First-principles data

Compound & Space group & Case & Theory & Remark & Result \\
\hline
Lu₂NbVCo₈ intermetallic & P4̄m2 & 1/1 SL & TASK & - & density of electronic states g(E) within roughly 0.4 eV on either side of the Fermi level 1.138 states/eV per atom; spin polarization near EF -23.77 %; largest local spin magnetic moment μ_spin 2.220 μB \\
La₂Pd₄Sb₂AsP & P4̄m2 & 1/1 SL & DFT (PBEsol) & - & density of electronic states g(E) within roughly 0.4 eV on either side of the Fermi level 0.370 states/eV per atom \\
Ti4Sn2CP & P-6m2 & 2 + 2 superlattice & DFT-LDA & - & density of electronic states g(E) within roughly 0.4 eV on either side of the Fermi level 0.616 states/eV per atom \\
rhenium boride ReB & I4₁/amd & - & HSE06 hybrid DFT & - & density of electronic states g(E) within roughly 0.4 eV on either side of the Fermi level 0.374 states/eV per atom \\
AgAu & P4/nmm & 2 + 2 superlattice & PBEsol+D3 & - & density of electronic states g(E) within roughly 0.4 eV on either side of the Fermi level 0.276 states/eV per atom \\
Ag2CuNiIn4 & P-6m2 & 2 + 2 superlattice & SOGGA & - & density of electronic states g(E) within roughly 0.4 eV on either side of the Fermi level 0.404 states/eV per atom \\
LiSmTeSe & R-3m & 2 + 2 superlattice & DFT (PBEsol) & - & density of electronic states g(E) within roughly 0.4 eV on either side of the Fermi level 2.050 states/eV per atom; spin polarization near EF 88.91 %; largest local spin magnetic moment μ_spin 5.255 μB \\
V₂Fe intermetallic & I4/mmm & - & DFT-LDA & - & density of electronic states g(E) within roughly 0.4 eV on either side of the Fermi level 1.127 states/eV per atom; largest local spin magnetic moment μ_spin 0.127 μB; spin polarization near EF 10.49 % \\
tantalum niobium sulfide TaNbS & P4mm & 1/1 SL & r2SCAN meta-GGA & - & density of electronic states g(E) within roughly 0.4 eV on either side of the Fermi level 0.503 states/eV per atom \\
Hf₂Zr₂C₃S & Cmmm & 1/1 SL & r2SCAN meta-GGA & - & density of electronic states g(E) within roughly 0.4 eV on either side of the Fermi level 0.248 states/eV per atom \\
PtAuAg2 & P-3m1 & 3 + 3 superlattice & r2SCAN meta-GGA & - & density of electronic states g(E) within roughly 0.4 eV on either side of the Fermi level 0.337 states/eV per atom \\
CuNiAlB2 & Cmmm & 2 + 2 superlattice & r2SCAN meta-GGA & - & density of electronic states g(E) within roughly 0.4 eV on either side of the Fermi level 0.322 states/eV per atom \\
TaVNi6 & Pmm2 & 1 + 1 superlattice & r2SCAN meta-GGA & - & density of electronic states g(E) within roughly 0.4 eV on either side of the Fermi level 0.724 states/eV per atom \\
ZrTiSe₂S₂ & P2/m & 2/2 SL & rev-vdW-DF2 & - & density of electronic states g(E) within roughly 0.4 eV on either side of the Fermi level 0.242 states/eV per atom \\
nickel platinum silicide NiPtSi & P4/nmm & - & LAK & - & density of electronic states g(E) within roughly 0.4 eV on either side of the Fermi level 0.157 states/eV per atom \\
indium monobismuthide & P4/nmm & - & HSE06 hybrid DFT & - & density of electronic states g(E) within roughly 0.4 eV on either side of the Fermi level 0.271 states/eV per atom \\
MnCuCo₄Sn₂ intermetallic & P4/mmm & 2/2 SL & vdW-DF2 & - & density of electronic states g(E) within roughly 0.4 eV on either side of the Fermi level 0.978 states/eV per atom; spin polarization near EF -20.33 %; largest local spin magnetic moment μ_spin 3.188 μB \\
TiNbIr2SiGe & P3m1 & 1 + 1 superlattice & DFT (PBEsol) & doubtful: the cells may differ in a second way, such as a distortion that only some of them made, so their differences needn't come from the stated change & density of electronic states g(E) within roughly 0.4 eV on either side of the Fermi level 0.476 states/eV per atom \\
In₂AlGaN₃As & P3m1 & 1/1 SL & r2SCAN meta-GGA & - & density of electronic states g(E) within roughly 0.4 eV on either side of the Fermi level 0.065 states/eV per atom \\
TaNbPt₂Se₆Te₂ & P3m1 & 1/1 SL & HSE06+D3(BJ) & - & density of electronic states g(E) within roughly 0.4 eV on either side of the Fermi level 0.282 states/eV per atom \\
ordered ZnSe₀.₅S₀.₅ & P4/mmm & 1/1 SL & r²SCAN+D3(BJ) & - & density of electronic states g(E) within roughly 0.4 eV on either side of the Fermi level 0.245 states/eV per atom \\
WIr5 & Cmmm & - & OFR2 & - & density of electronic states g(E) within roughly 0.4 eV on either side of the Fermi level 0.649 states/eV per atom \\
Mo₂Pd₃Au₃ intermetallic & Pmmm & 1/1 SL & r2SCAN meta-GGA & - & density of electronic states g(E) within roughly 0.4 eV on either side of the Fermi level 1.090 states/eV per atom \\
Co3Al & Fm-3m & - & DFT (PBEsol) & - & density of electronic states g(E) within roughly 0.4 eV on either side of the Fermi level 1.181 states/eV per atom; spin polarization near EF -63.83 %; largest local spin magnetic moment μ_spin 1.692 μB \\
HfNi4Ag & F-43m & - & HSE06 hybrid DFT & - & density of electronic states g(E) within roughly 0.4 eV on either side of the Fermi level 0.431 states/eV per atom \\
Co₄CuAg intermetallic & P4/nmm & 2/2 SL & r2SCAN meta-GGA & - & density of electronic states g(E) within roughly 0.4 eV on either side of the Fermi level 0.713 states/eV per atom; spin polarization near EF -64.63 %; largest local spin magnetic moment μ_spin 1.890 μB \\
AlB2-type niobium diboride & P6/mmm & - & r2SCAN meta-GGA & - & density of electronic states g(E) within roughly 0.4 eV on either side of the Fermi level 0.330 states/eV per atom \\
YInN & P3m1 & 2 + 2 superlattice & DFT-LDA & - & density of electronic states g(E) within roughly 0.4 eV on either side of the Fermi level 0.416 states/eV per atom \\
D022 titanium trialuminide & - & - & r2SCAN meta-GGA & - & density of electronic states g(E) within roughly 0.4 eV on either side of the Fermi level 0.426 states/eV per atom \\
HfTiRhAu3 & P4mm & 2 + 2 superlattice & r²SCAN+rVV10 & - & density of electronic states g(E) within roughly 0.4 eV on either side of the Fermi level 0.525 states/eV per atom \\
Cu₃Ir intermetallic & P6₃/mmc & - & DFT-LDA & - & density of electronic states g(E) within roughly 0.4 eV on either side of the Fermi level 0.920 states/eV per atom \\
Rh₂Cu₃Ni₃ intermetallic & Pmmm & 1/1 SL & DFT (PBEsol) & doubtful & density of electronic states g(E) within roughly 0.4 eV on either side of the Fermi level 1.424 states/eV per atom \\